First-principles data

Formula  Symmetry  Method  Result
Ac₂ErRb₃Se₆  C2/m  r2SCAN+rVV10  heat of formation -2.05 eV per atom
TiInNiSe₃  P2₁/m  r²SCAN  second-order elastic constant C46 5.2 GPa